Relaxed structures from a DFT study of In on Zn's site at the intrinsic stacking fault on (111) in ZnS (F-43m)

They can include metastable forms and reference structures, such as a clean host or a free molecule. Learned potentials proposed many of the starting structures, and made any amorphous part.

A guest at one site (InS96Zn95, charge +1), relaxed in r2SCAN:
192
Lattice="11.4345 -6.6017 0 0 13.2034 0 0 0 24.9151" pbc="T T T"
S 5.717 -3.301 2.321
S 9.53 -3.302 2.324
S 0 0 2.325
S 3.811 0 2.325
S 7.623 0 2.321
S 1.906 3.301 2.325
S 5.716 3.3 2.324
S 9.529 3.301 2.321
S 0 6.601 2.321
S 3.812 6.601 2.321
S 7.624 6.602 2.321
S 1.906 9.904 2.324
Zn 7.623 -4.401 3.088
Zn 1.906 -1.099 3.093
Zn 5.718 -1.101 3.09
Zn 9.528 -1.1 3.088
Zn 0.001 2.2 3.093
Zn 3.811 2.2 3.093
Zn 7.624 2.201 3.088
Zn 1.906 5.502 3.09
Zn 5.718 5.502 3.088
Zn 9.528 5.501 3.09
Zn 0 8.801 3.088
Zn 3.812 8.801 3.088
S 7.62 -4.399 5.427
S 1.906 -1.1 5.436
S 5.717 -1.1 5.43
S 9.526 -1.099 5.427
S 0 2.2 5.435
S 3.812 2.201 5.435
S 7.626 2.203 5.427
S 1.906 5.501 5.43
S 5.721 5.503 5.427
S 9.529 5.502 5.43
S 0.001 8.799 5.427
S 3.811 8.799 5.427
Zn 7.623 -2.2 6.195
Zn 11.43 -2.196 6.187
Zn 1.906 1.1 6.191
Zn 5.724 1.102 6.187
Zn 9.529 1.1 6.193
Zn 3.816 4.406 6.187
Zn 7.624 4.401 6.195
Zn 11.433 4.395 6.187
Zn 1.906 7.702 6.195
Zn 5.718 7.702 6.193
Zn 9.523 7.703 6.187
Zn 3.814 10.997 6.187
S 7.623 -2.2 8.539
S 11.424 -2.192 8.533
S 5.73 1.106 8.533
S 9.529 1.1 8.535
S 3.822 4.409 8.533
S 7.624 4.401 8.539
S 11.433 4.388 8.533
S 1.906 7.701 8.539
S 5.718 7.702 8.535
S 9.516 7.707 8.533
S 3.813 10.989 8.533
S 1.906 1.1 8.557
Zn 3.833 -0.012 9.245
Zn 1.906 3.326 9.245
Zn 11.413 6.589 9.245
Zn 9.525 -3.298 9.312
Zn 7.631 -0.003 9.311
Zn 11.433 0.008 9.312
Zn 5.722 3.303 9.312
Zn 9.522 3.295 9.312
Zn 3.813 6.61 9.311
Zn 7.615 6.599 9.312
Zn 1.906 9.897 9.312
Zn 5.724 9.897 9.312
S 3.916 -0.06 11.626
S 1.906 3.421 11.626
S 11.33 6.541 11.626
S 5.733 -3.311 11.657
S 9.53 -3.301 11.661
S 7.64 -0.009 11.657
S 5.716 3.3 11.661
S 9.513 3.291 11.657
S 0 6.621 11.657
S 3.812 6.621 11.657
S 7.606 6.593 11.657
S 1.906 9.904 11.661
In 1.906 1.1 12.446
Zn 7.623 -2.201 12.46
Zn 11.379 -2.148 12.472
Zn 5.79 1.122 12.472
Zn 9.529 1.1 12.458
Zn 11.417 4.327 12.472
Zn 7.623 4.401 12.46
Zn 3.867 4.453 12.472
Zn 1.906 7.702 12.46
Zn 5.717 7.702 12.458
Zn 9.457 7.724 12.472
Zn 3.829 10.929 12.473
S 9.522 -5.498 14.795
S 7.622 -2.2 14.791
S 11.428 -2.197 14.795
S 5.723 1.104 14.795
S 9.529 1.1 14.789
S 3.817 4.404 14.795
S 7.623 4.401 14.79
S 1.906 7.701 14.79
S 5.717 7.702 14.789
S 0 10.996 14.795
S 3.811 10.996 14.795
S 1.906 1.1 14.911
Zn 9.52 -3.296 15.592
Zn 3.869 -0.033 15.618
Zn 7.633 -0.004 15.586
Zn 11.433 0.011 15.586
Zn 5.726 3.306 15.592
Zn 9.52 3.294 15.586
Zn 1.906 3.368 15.618
Zn 3.813 6.612 15.586
Zn 7.613 6.598 15.586
Zn 11.376 6.568 15.618
Zn 1.906 9.893 15.592
Zn 5.726 9.896 15.586
S 5.718 -3.302 17.908
S 9.527 -3.3 17.911
S 3.816 -0.003 17.925
S 7.624 0 17.908
S 1.906 3.306 17.925
S 5.719 3.301 17.911
S 9.528 3.3 17.908
S 0 6.602 17.908
S 3.812 6.602 17.908
S 7.622 6.601 17.908
S 11.43 6.599 17.925
S 1.906 9.901 17.911
Zn 11.428 -4.398 18.701
Zn 5.727 -1.106 18.703
Zn 9.529 -1.099 18.695
Zn 3.818 2.204 18.701
Zn 7.624 2.199 18.695
Zn 11.432 2.2 18.695
Zn 1.906 5.513 18.703
Zn 5.717 5.503 18.695
Zn 9.519 5.495 18.703
Zn 3.813 8.802 18.695
Zn 7.622 8.801 18.696
Zn 1.906 12.095 18.701
S 7.623 -4.402 21.02
S 1.906 -1.101 21.023
S 5.719 -1.101 21.025
S 9.529 -1.1 21.02
S 0 2.201 21.023
S 3.812 2.201 21.023
S 7.623 2.2 21.02
S 1.906 5.504 21.025
S 5.717 5.501 21.02
S 9.527 5.5 21.025
S 0 8.803 21.02
S 3.812 8.803 21.02
Zn 9.528 -5.502 21.802
Zn 3.812 -2.202 21.802
Zn 7.626 -2.202 21.802
Zn 1.906 1.1 21.802
Zn 5.719 1.1 21.802
Zn 9.529 1.1 21.8
Zn 0 4.402 21.802
Zn 3.812 4.402 21.802
Zn 7.621 4.4 21.802
Zn 1.906 7.705 21.802
Zn 5.717 7.702 21.8
Zn -0.001 11.002 21.802
S 9.529 -5.502 24.131
S 3.812 -2.2 24.131
S 7.625 -2.201 24.131
S 1.906 1.1 24.131
S 5.717 1.1 24.131
S 9.529 1.1 24.129
S 0.001 4.401 24.131
S 3.811 4.401 24.131
S 7.622 4.4 24.131
S 1.906 7.704 24.131
S 5.717 7.702 24.129
S 0 11.003 24.131
Zn 5.718 -3.301 24.902
Zn 9.53 -3.301 24.905
Zn 0 0 24.905
Zn 3.812 0 24.905
Zn 7.623 0 24.902
Zn 1.906 3.301 24.905
Zn 5.716 3.3 24.905
Zn 9.529 3.301 24.902
Zn 0 6.602 24.902
Zn 3.812 6.602 24.902
Zn 7.623 6.601 24.902
Zn 1.906 9.904 24.905

A guest at one site (InS96Zn95, charge +1), relaxed in r2SCAN:
192
Lattice="11.4345 -6.6017 0 0 13.2034 0 0 0 24.9151" pbc="T T T"
S 5.712 -3.298 2.316
S 9.528 -3.301 2.318
S 0 0 2.32
S 3.813 0.001 2.318
S 7.623 0 2.32
S 1.908 3.301 2.318
S 5.723 3.304 2.316
S 9.53 3.299 2.318
S 0 6.595 2.316
S 3.812 6.602 2.321
S 7.622 6.603 2.317
S 1.906 9.901 2.318
Zn 7.617 -4.398 3.072
Zn 1.909 -1.102 3.073
Zn 5.718 -1.099 3.084
Zn 9.528 -1.101 3.084
Zn 0 2.204 3.073
Zn 3.818 2.204 3.072
Zn 7.624 2.2 3.084
Zn 1.907 5.501 3.084
Zn 5.718 5.502 3.084
Zn 9.526 5.5 3.073
Zn 0 8.794 3.072
Zn 3.811 8.802 3.084
S 7.607 -4.392 5.417
S 1.91 -1.103 5.426
S 5.715 -1.098 5.428
S 9.529 -1.104 5.428
S 0 2.205 5.426
S 3.828 2.21 5.417
S 7.626 2.201 5.428
S 1.907 5.498 5.428
S 5.72 5.503 5.428
S 9.525 5.499 5.426
S 0 8.784 5.417
S 3.809 8.803 5.428
Zn 9.513 -5.492 6.125
Zn 1.922 1.11 6.124
Zn 0.001 10.984 6.124
Zn 3.82 -2.205 6.198
Zn 7.621 -2.194 6.196
Zn 5.725 1.099 6.196
Zn 9.524 1.094 6.196
Zn 0 4.41 6.198
Zn 3.814 4.408 6.196
Zn 7.615 4.396 6.198
Zn 1.911 7.696 6.196
Zn 5.71 7.701 6.196
S 9.426 -5.442 8.501
S 3.811 -2.2 8.543
S 7.607 -2.191 8.537
S 5.734 1.11 8.537
S 9.529 1.081 8.537
S 2.009 1.16 8.501
S 0 4.4 8.543
S 3.828 4.411 8.537
S 7.624 4.401 8.543
S 1.906 7.683 8.537
S 5.701 7.711 8.537
S 0 10.884 8.501
Zn 5.717 -3.301 9.34
Zn 9.511 -3.229 9.35
In 0 0 9.328
Zn 3.883 -0.021 9.35
Zn 7.623 0 9.336
Zn 5.718 3.301 9.34
Zn 1.924 3.373 9.35
Zn 0 6.601 9.34
Zn 3.812 6.602 9.336
Zn 1.959 9.851 9.35
Zn 9.475 3.249 9.35
Zn 7.552 6.581 9.35
S 5.718 -3.301 11.671
S 9.529 -3.295 11.673
S 3.817 -0.003 11.673
S 7.624 0 11.668
S 1.906 3.307 11.673
S 5.717 3.3 11.671
S 9.523 3.298 11.673
S 0 6.602 11.671
S 3.812 6.602 11.668
S 7.618 6.598 11.673
S 1.912 9.899 11.673
S 0.001 0 11.791
Zn 9.471 -5.468 12.502
Zn 3.819 -2.205 12.476
Zn 7.616 -2.194 12.47
Zn 1.965 1.134 12.503
Zn 5.728 1.103 12.47
Zn 9.527 1.09 12.47
Zn 0 4.41 12.476
Zn 3.82 4.408 12.47
Zn 7.615 4.397 12.477
Zn 1.908 7.692 12.47
Zn 5.708 7.705 12.47
Zn 0.001 10.935 12.503
S 9.524 -5.499 14.813
S 3.812 -2.201 14.799
S 7.622 -2.2 14.796
S 1.911 1.103 14.813
S 5.719 1.1 14.795
S 9.529 1.099 14.795
S 0 4.401 14.799
S 3.813 4.402 14.795
S 7.623 4.401 14.8
S 1.906 7.701 14.795
S 5.717 7.702 14.796
S 0 10.997 14.813
Zn 5.719 -3.302 15.585
Zn 9.527 -3.292 15.591
Zn 0 0 15.589
Zn 3.821 -0.003 15.591
Zn 7.623 0 15.583
Zn 1.908 3.31 15.591
Zn 5.716 3.3 15.585
Zn 9.522 3.294 15.591
Zn 0 6.603 15.584
Zn 3.812 6.602 15.583
Zn 7.614 6.599 15.591
Zn 1.913 9.896 15.591
S 5.718 -3.301 17.909
S 9.529 -3.3 17.913
S 0 0 17.91
S 3.813 -0.001 17.913
S 7.623 0 17.908
S 1.907 3.302 17.913
S 5.717 3.3 17.909
S 9.528 3.3 17.913
S 0 6.602 17.909
S 3.812 6.601 17.908
S 7.622 6.601 17.913
S 1.907 9.901 17.913
Zn 7.623 -4.401 18.69
Zn 1.907 -1.101 18.69
Zn 5.72 -1.102 18.69
Zn 9.529 -1.098 18.69
Zn 0 2.201 18.69
Zn 3.813 2.201 18.69
Zn 7.621 2.199 18.69
Zn 1.906 5.504 18.69
Zn 5.716 5.5 18.69
Zn 9.528 5.501 18.69
Zn 0 8.801 18.69
Zn 3.814 8.801 18.69
S 7.623 -4.401 21.019
S 1.906 -1.1 21.018
S 5.718 -1.101 21.018
S 9.529 -1.1 21.018
S 0 2.2 21.018
S 3.812 2.2 21.019
S 7.623 2.2 21.018
S 1.906 5.502 21.018
S 5.717 5.501 21.018
S 9.529 5.501 21.018
S 0 8.802 21.019
S 3.812 8.802 21.018
Zn 9.529 -5.502 21.792
Zn 3.812 -2.201 21.79
Zn 7.624 -2.201 21.792
Zn 1.906 1.1 21.792
Zn 5.718 1.1 21.792
Zn 9.529 1.1 21.792
Zn 0 4.401 21.79
Zn 3.812 4.401 21.792
Zn 7.623 4.401 21.79
Zn 1.907 7.702 21.792
Zn 5.718 7.701 21.792
Zn 0 11.003 21.792
S 9.529 -5.502 24.126
S 3.811 -2.2 24.124
S 7.623 -2.2 24.126
S 1.906 1.1 24.126
S 5.718 1.1 24.126
S 9.529 1.1 24.126
S 0 4.4 24.124
S 3.812 4.401 24.126
S 7.624 4.402 24.124
S 1.906 7.701 24.127
S 5.717 7.702 24.126
S 0 11.003 24.126
Zn 5.716 -3.3 24.892
Zn 9.529 -3.301 24.892
Zn 0 0 24.893
Zn 3.812 0 24.892
Zn 7.623 0 24.896
Zn 1.906 3.301 24.892
Zn 5.719 3.302 24.892
Zn 9.529 3.3 24.892
Zn 0 6.6 24.891
Zn 3.812 6.602 24.896
Zn 7.623 6.602 24.892
Zn 1.906 9.902 24.892

A guest at one site (InS96Zn95, charge +1), relaxed in r2SCAN:
192
Lattice="11.4345 -6.6017 0 0 13.2034 0 0 0 24.9151" pbc="T T T"
Zn 5.721 -3.303 -0.001
Zn 9.529 -3.3 -0.001
Zn 0.001 0 -0.001
Zn 3.813 0 -0.001
Zn 1.907 3.302 -0.001
Zn 5.715 3.299 -0.001
Zn 9.528 3.3 -0.001
Zn 0 6.605 -0.001
Zn 7.622 6.601 -0.001
Zn 1.907 9.901 -0.001
S 5.719 -3.302 2.328
S 9.53 -3.301 2.328
S 0 0 2.328
S 3.812 -0.001 2.328
S 7.624 0 2.325
S 1.906 3.3 2.328
S 5.716 3.3 2.328
S 9.529 3.301 2.328
S 0 6.603 2.328
S 3.812 6.602 2.325
S 7.624 6.601 2.328
S 1.906 9.903 2.328
Zn 7.625 -4.402 3.102
Zn 1.906 -1.1 3.102
Zn 5.718 -1.101 3.099
Zn 9.529 -1.1 3.099
Zn 0.001 2.2 3.102
Zn 3.811 2.2 3.102
Zn 7.623 2.2 3.099
Zn 1.906 5.502 3.099
Zn 5.717 5.501 3.099
Zn 9.529 5.501 3.102
Zn 0.001 8.803 3.102
Zn 3.813 8.802 3.099
S 7.625 -4.402 5.437
S 1.906 -1.1 5.438
S 5.718 -1.1 5.433
S 9.529 -1.1 5.433
S 0.001 2.2 5.438
S 3.811 2.2 5.437
S 7.624 2.2 5.433
S 1.907 5.501 5.433
S 5.717 5.502 5.433
S 9.53 5.501 5.438
S 0 8.804 5.437
S 3.812 8.802 5.433
Zn 9.53 -5.502 6.206
Zn 3.813 -2.202 6.199
Zn 7.623 -2.2 6.201
Zn 1.906 1.1 6.206
Zn 5.718 1.1 6.201
Zn 9.529 1.1 6.201
Zn 0 4.403 6.199
Zn 3.812 4.401 6.201
Zn 7.622 4.4 6.2
Zn 1.906 7.701 6.201
Zn 5.717 7.702 6.201
Zn 0 11.003 6.206
S 9.529 -5.501 8.549
S 3.814 -2.202 8.539
S 7.622 -2.2 8.54
S 1.907 1.1 8.55
S 5.72 1.101 8.54
S 9.529 1.098 8.54
S 0.001 4.404 8.539
S 3.814 4.402 8.54
S 7.621 4.4 8.539
S 1.906 7.699 8.54
S 5.716 7.703 8.54
S 0 11.002 8.55
Zn 5.719 -3.302 9.312
Zn 9.528 -3.294 9.304
Zn 0.001 0 9.309
Zn 3.819 -0.003 9.304
Zn 7.624 0 9.31
Zn 1.907 3.308 9.304
Zn 5.717 3.3 9.312
Zn 9.524 3.296 9.304
Zn 0 6.603 9.312
Zn 3.812 6.601 9.31
Zn 7.617 6.599 9.304
Zn 1.912 9.898 9.304
S 5.719 -3.302 11.659
S 9.528 -3.287 11.653
S 0 0 11.679
S 3.825 -0.006 11.654
S 7.623 0 11.656
S 1.907 3.315 11.654
S 5.716 3.3 11.659
S 9.517 3.293 11.654
S 0.001 6.603 11.659
S 3.812 6.601 11.656
S 7.611 6.596 11.654
S 1.918 9.894 11.653
Zn 9.507 -5.489 12.366
Zn 3.818 -2.204 12.433
Zn 7.617 -2.195 12.434
Zn 1.928 1.113 12.366
Zn 5.726 1.103 12.434
Zn 9.527 1.092 12.434
Zn 0 4.407 12.433
Zn 3.818 4.406 12.434
Zn 7.618 4.398 12.433
Zn 1.908 7.694 12.434
Zn 5.71 7.704 12.434
Zn 0.001 10.977 12.366
S 9.424 -5.441 14.747
S 2.011 1.161 14.747
S 0 10.881 14.746
S 3.812 -2.201 14.781
S 7.608 -2.191 14.779
S 5.734 1.108 14.779
S 9.528 1.082 14.779
S 0 4.402 14.781
S 3.827 4.411 14.779
S 7.623 4.4 14.781
S 1.907 7.684 14.779
S 5.702 7.71 14.779
Zn 5.719 -3.302 15.576
Zn 9.514 -3.226 15.589
In 0.001 0 15.562
Zn 3.884 -0.024 15.589
Zn 7.624 0 15.575
Zn 5.716 3.3 15.576
Zn 9.472 3.25 15.589
Zn 1.921 3.375 15.589
Zn 0.001 6.603 15.576
Zn 3.812 6.601 15.575
Zn 7.551 6.577 15.589
Zn 1.963 9.852 15.589
S 5.716 -3.3 17.903
S 9.525 -3.297 17.908
S 3.818 0.002 17.908
S 7.623 0 17.903
S 1.911 3.304 17.908
S 5.719 3.302 17.903
S 9.528 3.295 17.908
S 0 6.599 17.903
S 3.812 6.601 17.903
S 7.618 6.603 17.908
S 1.907 9.896 17.908
S 0 0 18.025
Zn 7.615 -4.396 18.699
Zn 1.964 -1.134 18.732
Zn 5.728 -1.104 18.699
Zn 9.527 -1.09 18.699
Zn 3.821 2.205 18.699
Zn 7.615 2.193 18.699
Zn 0 2.267 18.732
Zn 1.908 5.512 18.699
Zn 5.708 5.497 18.699
Zn 9.471 5.467 18.733
Zn 0 8.792 18.699
Zn 3.82 8.795 18.699
S 7.622 -4.401 21.02
S 1.911 -1.103 21.04
S 5.719 -1.101 21.021
S 9.529 -1.1 21.021
S 0.001 2.205 21.04
S 3.813 2.201 21.02
S 7.623 2.2 21.021
S 1.906 5.502 21.021
S 5.717 5.501 21.021
S 9.525 5.499 21.04
S 0 8.801 21.02
S 3.813 8.802 21.021
Zn 9.522 -5.497 21.814
Zn 3.822 -2.207 21.816
Zn 7.624 -2.2 21.807
Zn 1.913 1.104 21.814
Zn 5.718 1.099 21.807
Zn 9.528 1.1 21.807
Zn 0.001 4.413 21.817
Zn 3.811 4.402 21.807
Zn 7.613 4.395 21.817
Zn 1.908 7.702 21.807
Zn 5.717 7.701 21.807
Zn 0.001 10.994 21.814
S 9.529 -5.501 24.136
S 3.814 -2.202 24.138
S 7.624 -2.201 24.132
S 1.907 1.1 24.136
S 5.717 1.1 24.132
S 9.529 1.101 24.132
S 0 4.403 24.138
S 3.811 4.401 24.132
S 7.621 4.4 24.138
S 1.906 7.703 24.132
S 5.718 7.701 24.132
S 0 11.002 24.136
Zn 7.623 0 24.911
Zn 3.812 6.602 24.911

A guest at one site (InS96Zn95, charge +1), relaxed in r2SCAN:
192
Lattice="11.4345 -6.6017 0 0 13.2034 0 0 0 24.9151" pbc="T T T"
S 5.714 -3.3 2.316
S 9.513 -3.291 2.304
S 3.815 -0.002 2.313
S 7.621 0.003 2.316
S 1.906 3.306 2.313
S 5.733 3.311 2.305
S 9.532 3.302 2.316
S -0.001 6.599 2.316
S 3.812 6.599 2.316
S 7.625 6.604 2.316
S 11.431 6.6 2.313
S 1.906 9.885 2.305
Zn 11.418 -4.391 3.013
Zn 3.828 2.21 3.013
Zn 1.906 12.085 3.013
Zn 5.725 -1.104 3.084
Zn 9.526 -1.093 3.084
Zn 7.63 2.2 3.084
Zn 11.43 2.195 3.084
Zn 1.906 5.511 3.084
Zn 5.72 5.509 3.084
Zn 9.521 5.497 3.085
Zn 3.817 8.797 3.084
Zn 7.616 8.801 3.084
S 7.607 -4.392 5.426
S 11.331 -4.341 5.389
S 5.718 -1.1 5.429
S 9.514 -1.09 5.426
S 7.639 2.21 5.426
S 3.915 2.261 5.389
S 1.906 5.503 5.429
S 5.733 5.511 5.426
S 9.528 5.501 5.429
S 0 8.785 5.426
S 3.812 8.785 5.426
S 1.906 11.984 5.389
Zn 7.624 -2.201 6.223
Zn 11.42 -2.127 6.233
In 1.906 1.101 6.213
Zn 5.788 1.077 6.233
Zn 9.529 1.101 6.22
Zn 7.622 4.401 6.223
Zn 11.379 4.352 6.233
Zn 3.827 4.475 6.233
Zn 1.906 7.704 6.223
Zn 5.717 7.702 6.22
Zn 9.457 7.679 6.233
Zn 3.868 10.953 6.233
S 7.621 -2.199 8.55
S 9.529 1.101 8.548
S 7.625 4.403 8.55
S 5.718 7.702 8.548
S 9.524 -5.498 8.552
S 11.43 -2.197 8.552
S 5.722 1.103 8.552
S 3.816 4.405 8.552
S 1.906 7.7 8.55
S 0 10.998 8.553
S 3.812 10.998 8.552
S 1.906 1.101 8.673
Zn 7.633 -0.002 9.349
Zn 11.432 0.01 9.349
Zn 9.522 3.294 9.349
Zn 3.814 6.612 9.349
Zn 7.613 6.599 9.349
Zn 5.725 9.896 9.349
Zn 9.52 -3.295 9.35
Zn 3.87 -0.033 9.383
Zn 5.726 3.306 9.351
Zn 1.906 3.369 9.383
Zn 11.376 6.568 9.383
Zn 1.906 9.893 9.35
S 5.718 -3.301 11.675
S 9.529 -3.301 11.675
S 3.817 -0.003 11.693
S 7.624 0 11.675
S 1.906 3.307 11.693
S 5.717 3.301 11.675
S 9.528 3.301 11.675
S 0 6.603 11.675
S 3.812 6.603 11.675
S 7.622 6.602 11.675
S 11.429 6.599 11.693
S 1.906 9.903 11.675
Zn 9.52 -5.497 12.475
Zn 7.623 -2.2 12.468
Zn 11.427 -2.194 12.475
Zn 1.906 1.101 12.473
Zn 5.727 1.104 12.475
Zn 9.529 1.101 12.467
Zn 3.819 4.408 12.475
Zn 7.624 4.402 12.468
Zn 11.433 4.392 12.475
Zn 1.906 7.702 12.468
Zn 5.717 7.702 12.467
Zn 3.813 10.993 12.475
S 9.528 -5.5 14.8
S 3.812 -2.202 14.8
S 7.623 -2.2 14.796
S 11.433 -2.2 14.8
S 1.906 1.101 14.798
S 5.719 1.102 14.8
S 9.529 1.101 14.795
S 3.813 4.402 14.8
S 7.623 4.402 14.796
S 1.906 7.702 14.796
S 5.717 7.702 14.795
S 0 11.002 14.8
Zn 5.719 -3.302 15.578
Zn 9.527 -3.299 15.58
Zn -0.001 0 15.578
Zn 3.813 0 15.578
Zn 7.625 0 15.578
Zn 1.906 3.303 15.578
Zn 5.719 3.302 15.58
Zn 9.528 3.3 15.578
Zn 0 6.604 15.578
Zn 3.812 6.604 15.578
Zn 7.621 6.601 15.578
Zn 1.906 9.901 15.58
S 5.718 -3.301 17.906
S 9.529 -3.3 17.908
S 0 0 17.906
S 3.811 0.001 17.906
S 7.624 0 17.906
S 1.906 3.301 17.906
S 5.718 3.301 17.908
S 9.529 3.301 17.906
S 0 6.603 17.906
S 3.812 6.603 17.906
S 7.623 6.602 17.906
S 1.906 9.902 17.908
Zn 7.623 -4.401 18.68
Zn 1.906 -1.1 18.68
Zn 5.718 -1.1 18.678
Zn 9.529 -1.099 18.68
Zn 0 2.201 18.68
Zn 3.812 2.201 18.68
Zn 7.624 2.2 18.68
Zn 1.906 5.502 18.678
Zn 5.717 5.502 18.68
Zn 9.529 5.502 18.678
Zn 0 8.803 18.68
Zn 3.812 8.803 18.68
S 7.623 -4.401 21.014
S 1.906 -1.1 21.014
S 5.716 -1.099 21.012
S 9.529 -1.099 21.014
S 0 2.201 21.014
S 3.812 2.201 21.014
S 7.624 2.201 21.015
S 1.906 5.501 21.012
S 5.718 5.502 21.015
S 9.53 5.502 21.012
S 0 8.802 21.015
S 3.812 8.802 21.014
Zn 9.528 -5.501 21.78
Zn 3.812 -2.201 21.78
Zn 7.622 -2.199 21.779
Zn 1.906 1.101 21.781
Zn 5.718 1.101 21.78
Zn 9.529 1.101 21.784
Zn 0 4.402 21.78
Zn 3.812 4.402 21.78
Zn 7.625 4.402 21.779
Zn 1.906 7.701 21.779
Zn 5.717 7.702 21.784
Zn 0 11.003 21.78
S 9.528 -5.5 24.121
S 3.811 -2.202 24.121
S 7.618 -2.197 24.118
S 11.433 -2.2 24.12
S 1.906 1.101 24.123
S 5.718 1.102 24.121
S 9.529 1.101 24.123
S 3.813 4.402 24.121
S 7.628 4.405 24.119
S 1.906 7.696 24.118
S 5.717 7.702 24.123
S 0.001 11.002 24.121
Zn 5.716 -3.301 24.887
Zn 9.522 -3.297 24.875
Zn 3.814 -0.001 24.876
Zn 7.623 0.002 24.887
Zn 1.906 3.304 24.876
Zn 5.724 3.305 24.875
Zn 9.53 3.301 24.887
Zn -0.001 6.602 24.887
Zn 3.813 6.602 24.887
Zn 7.623 6.603 24.887
Zn 11.432 6.601 24.876
Zn 1.906 9.895 24.875

A guest at one site (InS96Zn95, charge +1), relaxed in r2SCAN:
192
Lattice="11.4345 -6.6017 0 0 13.2034 0 0 0 24.9151" pbc="T T T"
Zn 9.521 -3.296 0.008
Zn 3.871 -0.034 0.043
Zn 7.633 -0.003 0.008
Zn 11.433 0.01 0.008
Zn 5.726 3.306 0.008
Zn 9.521 3.294 0.008
Zn 1.906 3.37 0.043
Zn 3.814 6.612 0.008
Zn 7.614 6.598 0.008
Zn 11.376 6.568 0.043
Zn 1.906 9.893 0.008
Zn 5.726 9.896 0.008
S 5.718 -3.301 2.33
S 9.528 -3.3 2.329
S 7.624 0 2.33
S 5.719 3.302 2.329
S 9.529 3.3 2.33
S 0 6.603 2.33
S 3.812 6.603 2.33
S 7.623 6.601 2.33
S 1.906 9.901 2.329
S 3.817 -0.003 2.35
S 1.906 3.306 2.35
S 11.43 6.599 2.35
Zn 7.623 -4.402 3.116
Zn 11.428 -4.397 3.123
Zn 5.728 -1.106 3.126
Zn 9.53 -1.099 3.116
Zn 3.819 2.205 3.123
Zn 7.624 2.199 3.116
Zn 1.906 5.513 3.126
Zn 5.717 5.503 3.116
Zn 9.519 5.495 3.126
Zn -0.001 8.802 3.116
Zn 3.813 8.802 3.116
Zn 1.906 12.095 3.123
S 7.624 -4.401 5.441
S 1.906 -1.101 5.446
S 5.72 -1.102 5.447
S 9.53 -1.101 5.441
S 0 2.201 5.446
S 3.813 2.201 5.446
S 7.623 2.2 5.441
S 1.906 5.504 5.447
S 5.717 5.501 5.441
S 9.527 5.5 5.447
S 0 8.803 5.441
S 3.812 8.803 5.441
Zn 9.528 -5.502 6.223
Zn 3.813 -2.202 6.223
Zn 7.626 -2.202 6.223
Zn 1.906 1.1 6.223
Zn 5.719 1.1 6.223
Zn 9.529 1.1 6.22
Zn 0 4.403 6.223
Zn 3.813 4.403 6.223
Zn 7.621 4.4 6.223
Zn 1.906 7.705 6.223
Zn 5.718 7.702 6.22
Zn 0 11.002 6.223
S 9.529 1.1 8.549
S 5.718 7.702 8.549
S 9.529 -5.501 8.552
S 3.812 -2.201 8.552
S 7.624 -2.201 8.552
S 1.906 1.1 8.552
S 5.718 1.1 8.552
S 0 4.401 8.552
S 3.812 4.401 8.552
S 7.623 4.401 8.552
S 1.906 7.703 8.552
S 0 11.003 8.552
Zn 5.718 -3.302 9.328
Zn 9.53 -3.301 9.33
Zn 0 0 9.329
Zn 3.812 0 9.329
Zn 7.624 0 9.328
Zn 1.906 3.301 9.329
Zn 5.718 3.301 9.33
Zn 9.529 3.3 9.328
Zn 0 6.602 9.328
Zn 3.812 6.602 9.328
Zn 7.623 6.602 9.328
Zn 1.906 9.903 9.33
S 5.717 -3.302 11.666
S 9.529 -3.301 11.668
S 0 0 11.668
S 3.812 0 11.668
S 7.624 0.001 11.666
S 1.906 3.301 11.668
S 5.718 3.301 11.668
S 9.53 3.3 11.666
S 0 6.602 11.666
S 3.813 6.602 11.666
S 7.623 6.602 11.666
S 1.906 9.902 11.668
Zn 9.529 -5.501 12.44
Zn 3.812 -2.201 12.44
Zn 7.622 -2.2 12.439
Zn 1.906 1.1 12.441
Zn 5.718 1.1 12.44
Zn 9.529 1.1 12.442
Zn 0 4.402 12.44
Zn 3.812 4.402 12.44
Zn 7.625 4.402 12.439
Zn 1.906 7.7 12.439
Zn 5.718 7.702 12.442
Zn 0 11.002 12.44
S 9.528 -5.5 14.784
S 7.618 -2.198 14.781
S 11.433 -2.2 14.784
S 1.906 1.1 14.786
S 5.719 1.102 14.784
S 9.529 1.1 14.786
S 3.814 4.401 14.784
S 7.629 4.404 14.781
S 1.906 7.696 14.782
S 5.718 7.702 14.786
S 0.001 11.001 14.784
S 3.811 11.001 14.784
Zn 9.522 -3.297 15.539
Zn 3.815 -0.002 15.54
Zn 1.906 3.304 15.54
Zn 5.724 3.305 15.539
Zn 11.432 6.6 15.54
Zn 1.906 9.895 15.539
Zn 5.717 -3.302 15.551
Zn 7.624 0.001 15.551
Zn 9.53 3.3 15.551
Zn -0.001 6.601 15.551
Zn 3.813 6.601 15.551
Zn 7.623 6.603 15.551
S 5.715 -3.3 17.894
S 9.513 -3.291 17.884
S 3.816 -0.002 17.892
S 7.621 0.002 17.894
S 1.906 3.306 17.892
S 5.734 3.31 17.884
S 9.532 3.301 17.894
S 0 6.599 17.894
S 3.813 6.599 17.894
S 7.625 6.604 17.894
S 11.431 6.599 17.892
S 1.906 9.884 17.883
Zn 11.419 -4.392 18.591
Zn 3.828 2.21 18.592
Zn 1.906 12.085 18.592
Zn 5.726 -1.105 18.663
Zn 9.527 -1.093 18.662
Zn 7.631 2.199 18.662
Zn 11.43 2.195 18.662
Zn 1.906 5.511 18.662
Zn 5.72 5.509 18.662
Zn 9.521 5.497 18.662
Zn 3.817 8.797 18.662
Zn 7.616 8.801 18.662
S 7.608 -4.393 21.004
S 11.332 -4.342 20.968
S 5.719 -1.101 21.007
S 9.514 -1.091 21.004
S 7.639 2.209 21.004
S 3.915 2.26 20.968
S 1.906 5.503 21.007
S 5.733 5.511 21.004
S 9.528 5.501 21.007
S 0 8.785 21.004
S 3.813 8.784 21.004
S 1.906 11.985 20.968
Zn 7.625 -2.201 21.801
Zn 11.42 -2.127 21.812
In 1.906 1.101 21.794
Zn 5.789 1.077 21.812
Zn 9.529 1.1 21.799
Zn 7.622 4.4 21.801
Zn 11.379 4.352 21.812
Zn 3.827 4.475 21.812
Zn 1.906 7.704 21.801
Zn 5.718 7.702 21.799
Zn 9.458 7.679 21.812
Zn 3.868 10.953 21.812
S 9.524 -5.499 24.131
S 7.622 -2.2 24.128
S 11.43 -2.197 24.131
S 5.723 1.103 24.131
S 9.529 1.101 24.127
S 3.816 4.404 24.131
S 7.625 4.402 24.128
S 1.906 7.7 24.128
S 5.718 7.702 24.127
S 0 10.997 24.131
S 3.813 10.997 24.131
S 1.906 1.1 24.255
